DFT results

* TiO₂ (anatase, 8 f.u.) with Ti partially replaced by 1 In and 1 Sb, lowest arrangement found, stress-free, space group P1: r2SCAN+rVV10 (remark: not checked against measurements) shortest unit-cell edge 3.813 Å, length of the second-longest cell vector 3.826 Å, largest unit cell length 9.832 Å, cell volume per formula unit 35.86 Å³, maximum displacement d_max from ideal sites 0.20 Å